ZrCo2Si2 in I4/mmm by DFT-PBEsol (remark: not checked against measurements) => λ 0.206, transport e-ph coupling strength in the a direction, λtr,a 0.229, c-axis transport electron–phonon coupling constant 0.214, logarithmic mean phonon energy, ω_log 24.7 meV